Nb2 Se4 Te2 V1 in P3m1 / rev-vdW-DF2 / E_f -0.7 eV per atom
Al2 As2 Ga2 In1 N3 in Cm / SevenNet-l3i5 (machine-learned potential) / G_Hill 38.03 GPa / Hill-averaged Young's modulus 99.73 GPa / ν_H 0.311 / Vickers hardness H_V from an empirical formula 5.742 GPa / longitudinal sound speed in the polycrystalline material 5.217 km s⁻¹ / v_t (polycrystal) 2.731 km s⁻¹
Co1 Cu3 in Cmmm / EAM (force field) / bulk modulus B 131 GPa
Co1 Mn1 Nb1 Pt1 in Pmmm / r2SCAN (remark: doubtful) / E_f -0.3 eV per atom
Au1 Pt2 Sr6 in P3̄1m / WC (remark: doubtful: the k-mesh, or the interpolation on it, may be too coarse) / N(E) within ~0.2 eV of E_F 0.525 states/eV per atom
As4 Ca3 Sb2 Sr3 in P6̄2m / LDA (remark: doubtful: it includes the strain energy of another functional's geometry) / E_f -1.1 eV per atom
Ge1 S7 Sb4 in P3̄m1 / HSE06 / electron effective mass m* 0.22 m₀
C6H4BCl3N2Se in C2/m / rVV10 (remark: without LO-TO splitting) / highest phonon wavenumber at q = 0 (without LO–TO splitting) 3159 cm^-1
Cd2 S1 Sn2 Te3 in P4/mmm / r2SCAN / N(E) within ~0.2 eV of E_F 0.174 states/eV per atom
Ga5Sb2AsTe3 in Pmm2 / PET-OMAD-S (machine-learned potential) / E_f -0.2 eV per atom
Nb2 Ti1 in Cmcm, +1% (100) biaxial strain / r2SCAN / average volume per atom 18 Å³ per atom
F6 Na2 Zr1 in P3̄1m / PBEsol / a-axis length 5.505 angstrom / unit-cell parameter c 4.807 angstrom / density ρ 3.306 g/cm^3 / mean nearest-neighbor separation 2.081 angstrom
Br2 K4 O1 in I4/mmm, uniaxially strained by +1% along [110] / r2SCAN / electron effective mass m* 0.42 m₀
Cd2STe in Pmc21 / r2SCAN / elastic Debye temperature θ_D 181.1 K
Cu1 Ni3 Pt4 in I4/mmm / r2SCAN / v_t (polycrystal) 2.394 km s⁻¹ / elastic Debye temperature θ_D 337.8 K
K4WO5 in I4, +2% biaxial strain in the (110) plane / PET-OMat-S (machine-learned potential) / strain energy 0.562 meV per atom / average in-plane stress (tensile positive) 0.325 GPa